First-principles data

- Ca$_2$CdO$_6$Te (space group R3): SevenNet-l3i5+D3(BJ) (machine-learned potential) shear modulus (Hill average) 40.81 GPa, Young's modulus (Hill average) 109.0 GPa, elastic constant C11 201.8 GPa, elastic constant C12 112.3 GPa, elastic constant C13 72.96 GPa, elastic constant C33 123.7 GPa
- Ba2La2AsP (space group Imma): PET-OMAD-S (machine-learned potential) shear modulus (Hill average) 17.66 GPa, Young's modulus (Hill average) 45.60 GPa, Poisson's ratio (Hill average) 0.291, longitudinal speed of sound in a polycrystal 3.190 km/s, transverse speed of sound in a polycrystal 1.733 km/s, elastic Debye temperature 183.3 K
- Ru2ZrN (space group Cmmm): MACE-MPA-0 (machine-learned potential) shear modulus (Hill average) 77.84 GPa, Young's modulus (Hill average) 205.5 GPa, Poisson's ratio (Hill average) 0.320, longitudinal speed of sound in a polycrystal 5.620 km/s, transverse speed of sound in a polycrystal 2.891 km/s, elastic Debye temperature 402.8 K
- O$_4$WZr (space group Pc): PET-OMat-S (machine-learned potential) shear modulus (Hill average) 94.98 GPa, Young's modulus (Hill average) 248.0 GPa, Poisson's ratio (Hill average) 0.305, longitudinal speed of sound in a polycrystal 6.536 km/s, transverse speed of sound in a polycrystal 3.460 km/s, elastic Debye temperature 505.4 K
- Cu$_2$InRh$_3$ (space group P4/mmm): PET-OMat-S (machine-learned potential) shear modulus (Hill average) 55.50 GPa, Young's modulus (Hill average) 150.2 GPa, elastic constant C11 194.3 GPa, elastic constant C12 158.9 GPa, elastic constant C13 149.7 GPa, elastic constant C33 228.0 GPa
- Al$_3$Mg$_2$Ni (space group P6$_3$/mmc): PET-OMat-S (machine-learned potential) shear modulus (Hill average) 40.91 GPa, Young's modulus (Hill average) 104.7 GPa, elastic constant C11 123.1 GPa, elastic constant C12 57.62 GPa, elastic constant C13 47.51 GPa, elastic constant C33 163.6 GPa
- AsB$_2$Cs$_6$P$_3$ (space group P1): MACE-MPA-0 (machine-learned potential) shear modulus (Hill average) 5.85 GPa, Young's modulus (Hill average) 15.13 GPa, Poisson's ratio (Hill average) 0.293, longitudinal speed of sound in a polycrystal 2.372 km/s, transverse speed of sound in a polycrystal 1.283 km/s, elastic Debye temperature 126.3 K
- In3Al2AsSb4 (space group R3m): PET-OMat-S (machine-learned potential) shear modulus (Hill average) 21.40 GPa, Young's modulus (Hill average) 55.19 GPa, elastic constant C11 76.24 GPa, elastic constant C12 30.54 GPa, elastic constant C13 24.05 GPa, elastic constant C33 83.29 GPa
- GaInSe$_3$TeZn (space group P1): SevenNet-l3i5 (machine-learned potential) shear modulus (Hill average) 16.32 GPa, Young's modulus (Hill average) 41.54 GPa, Poisson's ratio (Hill average) 0.273, longitudinal speed of sound in a polycrystal 3.208 km/s, transverse speed of sound in a polycrystal 1.793 km/s, elastic Debye temperature 194.0 K
- AlNiCu (space group Imma): PET-OMat-S (machine-learned potential) shear modulus (Hill average) 54.50 GPa, Young's modulus (Hill average) 145.1 GPa, Poisson's ratio (Hill average) 0.331, longitudinal speed of sound in a polycrystal 5.750 km/s, transverse speed of sound in a polycrystal 2.889 km/s, elastic Debye temperature 414.0 K
- ordered In$_{0.2}$Ga$_{0.8}$P (space group Imm2): PET-OMat-S (machine-learned potential) shear modulus (Hill average) 43.48 GPa, Young's modulus (Hill average) 108.5 GPa, Poisson's ratio (Hill average) 0.247, Vickers hardness (empirical estimate) 6.565 GPa, longitudinal speed of sound in a polycrystal 5.577 km/s, transverse speed of sound in a polycrystal 3.232 km/s
- AlCuGaIr (space group Cmme): PET-OMat-S (machine-learned potential) shear modulus (Hill average) 80.47 GPa, Young's modulus (Hill average) 208.4 GPa, Poisson's ratio (Hill average) 0.295, longitudinal speed of sound in a polycrystal 5.103 km/s, transverse speed of sound in a polycrystal 2.753 km/s, elastic Debye temperature 381.6 K
- ordered Mg$_{0.5}$Zn$_{0.5}$Zr (space group P4/mmm): PET-MAD-S 1.6 (machine-learned potential) shear modulus (Hill average) 27.20 GPa, Young's modulus (Hill average) 72.61 GPa, elastic constant C11 96.47 GPa, elastic constant C12 53.48 GPa, elastic constant C13 66.50 GPa, elastic constant C33 94.62 GPa
- Al$_3$As$_6$Ga$_4$P (space group R3m): MACE-MPA-0 (machine-learned potential) shear modulus (Hill average) 36.22 GPa, Young's modulus (Hill average) 93.68 GPa, elastic constant C11 134.5 GPa, elastic constant C12 53.02 GPa, elastic constant C13 41.50 GPa, elastic constant C33 138.5 GPa
- Sr8RuRh3 (space group Pm-3m): MACE-MPA-0 (machine-learned potential) shear modulus (Hill average) 10.29 GPa, Young's modulus (Hill average) 27.30 GPa, elastic constant C11 65.02 GPa, elastic constant C12 6.68 GPa, elastic constant C44 4.21 GPa, Poisson's ratio (Hill average) 0.326
- NTi$_3$ (space group R-3c): MACE-MPA-0 (machine-learned potential) shear modulus (Hill average) 64.99 GPa, Young's modulus (Hill average) 168.9 GPa, elastic constant C11 210.9 GPa, elastic constant C12 97.68 GPa, elastic constant C13 90.80 GPa, elastic constant C33 294.2 GPa
- Ga$_2$SnTe (space group I-42d): PBEsol shear modulus (Hill average) 23.46 GPa, Young's modulus (Hill average) 59.54 GPa, elastic constant C11 63.94 GPa, elastic constant C12 33.55 GPa, elastic constant C13 31.49 GPa, elastic constant C33 65.05 GPa
- Hg4CdSe2Te3 (space group Imm2): PET-OMat-S (machine-learned potential) shear modulus (Hill average) 13.94 GPa, Young's modulus (Hill average) 37.03 GPa, Poisson's ratio (Hill average) 0.328, longitudinal speed of sound in a polycrystal 2.779 km/s, transverse speed of sound in a polycrystal 1.406 km/s, elastic Debye temperature 144.5 K
- LaPdBi (space group F-43m): PBEsol shear modulus (Hill average) 36.58 GPa, Young's modulus (Hill average) 95.32 GPa, elastic constant C11 142.4 GPa, elastic constant C12 49.82 GPa, elastic constant C44 31.23 GPa; vs measured: Young's modulus 83 GPa (half-Heusler, polycrystal, spark plasma sintered, PEM)
- CoMn$_3$ (space group Pm-3m): PET-OMat-S (machine-learned potential) shear modulus (Hill average) 105.0 GPa, Young's modulus (Hill average) 253.2 GPa, elastic constant C11 215.9 GPa, elastic constant C12 107.4 GPa, elastic constant C44 163.0 GPa, Poisson's ratio (Hill average) 0.206
- LuO$_4$Sr (space group Cm): MACE-MPA-0 (machine-learned potential) shear modulus (Hill average) 26.90 GPa, Young's modulus (Hill average) 71.69 GPa, Poisson's ratio (Hill average) 0.333, longitudinal speed of sound in a polycrystal 4.172 km/s, transverse speed of sound in a polycrystal 2.089 km/s, elastic Debye temperature 285.0 K
- AuCuPt$_2$ (space group P4mm): EAM (force field) shear modulus (Hill average) 53.35 GPa, Young's modulus (Hill average) 146.8 GPa, elastic constant C11 301.4 GPa, elastic constant C12 151.5 GPa, elastic constant C13 173.7 GPa, elastic constant C33 208.6 GPa
- ordered Ti$_2$Mo$_{0.5}$W$_{0.5}$Al$_3$ (space group C2/m): PET-OMat-S (machine-learned potential) shear modulus (Hill average) 67.53 GPa, Young's modulus (Hill average) 173.0 GPa, Poisson's ratio (Hill average) 0.281, longitudinal speed of sound in a polycrystal 6.330 km/s, transverse speed of sound in a polycrystal 3.494 km/s, elastic Debye temperature 461.6 K
- Nb$_2$O$_8$TiV (space group Immm): HSE06 shear modulus (Hill average) 109.5 GPa, Young's modulus (Hill average) 285.7 GPa, highest zone-centre vibration of the computed cell 824.1 cm⁻¹, largest spin moment on one atom 1.648 μB, Poisson's ratio (Hill average) 0.304, longitudinal speed of sound in a polycrystal 8.652 km/s
- BiInTe$_2$ (space group R-3m): rev-vdW-DF2 shear modulus (Hill average) 20.78 GPa, Young's modulus (Hill average) 51.04 GPa, elastic constant C11 63.16 GPa, elastic constant C12 14.18 GPa, elastic constant C13 22.60 GPa, elastic constant C33 39.87 GPa
- CaO$_6$SeZn$_2$ (space group R3): PBEsol shear modulus (Hill average) 57.07 GPa, Young's modulus (Hill average) 151.5 GPa, elastic constant C11 257.7 GPa, elastic constant C12 132.8 GPa, elastic constant C13 89.12 GPa
- Cl$_3$HgILi$_2$ (space group P1): PBEsol shear modulus (Hill average) 5.21 GPa, Young's modulus (Hill average) 13.90 GPa, Poisson's ratio (Hill average) 0.334, longitudinal speed of sound in a polycrystal 2.318 km/s, transverse speed of sound in a polycrystal 1.157 km/s
- ordered Mg$_{0.6}$Zn$_{0.4}$Se$_{0.4}$Te$_{0.6}$ (space group Imm2): PBEsol shear modulus (Hill average) 15.50 GPa, Young's modulus (Hill average) 41.74 GPa, Poisson's ratio (Hill average) 0.346, longitudinal speed of sound in a polycrystal 3.896 km/s, transverse speed of sound in a polycrystal 1.888 km/s
- GaAl2PSb2 (space group P3m1): PBEsol shear modulus (Hill average) 31.17 GPa, Young's modulus (Hill average) 79.40 GPa, elastic constant C11 101.1 GPa, elastic constant C12 36.81 GPa, elastic constant C13 32.54 GPa, elastic constant C33 121.1 GPa
- AsBa$_3$Br$_2$SbSr (space group Pm): PBEsol shear modulus (Hill average) 14.42 GPa, Young's modulus (Hill average) 36.39 GPa, highest zone-centre vibration of the computed cell 138.3 cm⁻¹, energy of mixing from Sr4AsSbBr2 and Ba4AsSbBr2 in the P2/m structure 6.709 meV/atom, Poisson's ratio (Hill average) 0.261, longitudinal speed of sound in a polycrystal 3.074 km/s
- WMo7 (space group I4/mmm): EAM (force field) shear modulus (Hill average) 128.1 GPa, Young's modulus (Hill average) 333.4 GPa, elastic constant C11 447.8 GPa, elastic constant C12 210.7 GPa, elastic constant C13 184.0 GPa, elastic constant C33 468.2 GPa
- ordered Ga$_{0.8}$Al$_{0.2}$As$_{0.4}$P$_{0.6}$ (space group Imm2): PET-OMat-S (machine-learned potential) shear modulus (Hill average) 44.27 GPa, Young's modulus (Hill average) 109.6 GPa, Poisson's ratio (Hill average) 0.237, Vickers hardness (empirical estimate) 6.685 GPa, longitudinal speed of sound in a polycrystal 5.565 km/s, transverse speed of sound in a polycrystal 3.265 km/s